Within one-shot HSE06 on r2SCAN+rVV10 orbitals and geometries, a free-standing (011) film of 8 cation layers cut from polar orthorhombic (Pca21) HfO2 (polar axis c, 1×2 cell, with 3 × (F⁻ added on the positive face and O replaced by F on the negative face) per 74 Å² cell) (remark: not checked against measurements; it may have no barrier to the lower form; only metastable; the k-mesh can miss a band edge) is found to have a χ (bulk CBM, P⁺ surface) of 2.13 eV and a χ (bulk CBM, P⁻ surface) of 1.51 eV.